Calculations on Cu<sub>3</sub>ZnTe<sub>4</sub> (P-43m, No. 215) with r2SCAN (remark: metallic, and in good metals electrons carry most of the heat) yield a bulk over shear modulus of 3.86, a longitudinal sound speed of 2.77 km/s, a transverse sound speed of 1.21 km/s, a mean sound speed of 1.37 km/s, a Debye temperature of 141 K and a minimum lattice thermal conductivity of 0.35 W/(m K). With r2SCAN+rVV10, we obtain for Bi2TeS5 (Cmcm) an electron effective mass of 0.15 electron masses.